orthorhombic P1 Se1 Sn1 (space group Pnna) by HSE06 hybrid DFT → calculated minimum direct band gap 2.130 eV
monoclinic C20H12F2N4O4 (space group C2/c), +1% equibiaxial strain in (100) by HSE06+D3(BJ) → calculated minimum direct band gap 2.520 eV
orthorhombic sulfur(IV) oxide (space group Aea2), under uniaxial strain of +2% in the [010] direction, other dimensions fixed by HSE06+D3 → calculated minimum direct band gap 5.173 eV, directionally averaged hole effective mass (harmonic mean) 2.116 m_0, elastic strain energy -0.033 meV per atom, axial stress under uniaxial loading (tensile positive) 0.254 GPa
orthorhombic As1 Ba2 Na3 Sb2 Sr1 (space group Amm2) by PBE0 → calculated minimum direct band gap 2.054 eV
monoclinic sodium pyrosilicate (space group P2/c), in the Ag6Si2O7 lattice by GW (G0W0@r2SCAN) → calculated minimum direct band gap 6.061 eV
α-tungsten hexachloride by DD-RSH-CAM → calculated minimum direct band gap 3.818 eV
Ga4AlP5 (space group R3m), +1.6% biaxial strain in the (0001) plane by DFT-LDA → calculated minimum direct band gap 1.266 eV
hexagonal magnesium sulphide (space group P63mc) by r2SCAN meta-GGA → calculated minimum direct band gap 4.095 eV